Computed values

formula & system & method & remark & ħω_eff, charge state q = 0, along the 0/-1 configuration coordinate [meV] & reorganization energy in charge state -1, from the optimized geometry of charge state 0 [eV] & Huang–Rhys factor in charge state -1, starting from the geometry of charge state 0 & ħω_eff, charge state q = -1, along the 0/-1 configuration coordinate [meV] & emission FWHM at 0 K for electron capture in charge state 0 [eV] \\
\hline
alpha-Al₂O₃ & aluminum-site magnesium, net spin 1 μB at charge 0 and 0 μB at charge -1 & r2SCAN meta-GGA & depends on the cell's size; such values missed their lab check & 53 & 0.45 & 4.5 & 70 & 0.52 \\